DFT results

[r2SCAN+rVV10 on r2SCAN geometries] an extra Ga atom in amorphous silicon oxycarbide with 9% C and no H, mean over cells' lowest sites (remark: not checked against measurements; the glass is a bond-switching model; charge or spin leaves the guest in some cells; inside a band): transition level above valence band (+3/+2) = -0.09 eV
[r2SCAN with HSE06 band edges] bromellite (beryllium oxide), cobalt in an interstitial position (Co_i) (remark: a lower state may be missing; less sure for a partly filled d or f shell; the host's gap may be too narrow): transition level above valence band (+1/0) = 6.50 eV, transition level below conduction band (+1/0) = 3.07 eV, transition level above valence band (0/-1) = 7.05 eV, transition level below conduction band (0/-1) = 2.51 eV
[r2SCAN with HSE06 band edges] monoclinic ZrO2 in P21/c, interstitial C (remark: a lower state may be missing; a charge may not be stable; the host's gap may be too narrow): transition level above valence band (+2/+1) = 3.45 eV, transition level below conduction band (+2/+1) = 1.75 eV, transition level above valence band (+1/0) = 3.54 eV, transition level below conduction band (+1/0) = 1.67 eV
[hybrid DFT (HSE06)] Ti adatom on free-standing monolayer black phosphorus (remark: depends on the cell's size; the carrier is lower when delocalised; the same atoms are lower as another defect; such values missed their lab check): transition level above valence band (0/-1) = 2.04 eV, transition level below conduction band (0/-1) = -0.44 eV, transition level relative to the vacuum level (0/-1) = -3.42 eV
[DD-RSH-CAM] GeSi3 in P-4m2, substitutional rhenium impurity at the silicon site (Re_Si), ordered alloy, Wyckoff position 1c coordinated by 4 Si atoms at 2.36 Å on average (remark: spin-orbit coupling matters here, and is left out; less sure for a partly filled d or f shell; this method missed its lab check): transition level above valence band (0/-1) = 0.30 eV, transition level below conduction band (0/-1) = 0.59 eV
[HISS] 4H-silicon carbide, silicon self-interstitial (Si_i), spin-polarized, total moment 1 μB at charge state -1 and 0 μB at charge state -2 (remark: one charge is never the lowest (negative U); this method missed its lab check): transition level above valence band (-1/-2) = 3.28 eV, transition level below conduction band (-1/-2) = 0.40 eV
[hybrid DFT (HSE06)] rutile TiO2 in P42/mnm, interstitial Na (remark: a lower state may be missing; the host's gap is unsure; this method missed its lab check): transition level above valence band (+1/0) = 3.24 eV, transition level below conduction band (+1/0) = 0.17 eV
[DD-r2SCAN] corundum (alumina), substitutional calcium impurity at the aluminum site (Ca_Al), spin-polarized, total moment 1 μB at charge state 0 and 0 μB at charge state -1: transition level above valence band (0/-1) = 1.93 eV, transition level below conduction band (0/-1) = 8.22 eV